P1 Rb1 Zn1 in P6$_{3}$/mmc, no. 194 by DFT (PBEsol) => ΔH$_{f}$ -0.41 eV atom⁻¹
ordered Pd$_{2}$AgAl$_{0.5}$Ga$_{0.5}$ in Pmmm, no. 47, superlattice with 1/1 periodicity by WC (remark: doubtful: it includes the strain energy of another functional's geometry) => ΔH$_{f}$ -0.52 eV atom⁻¹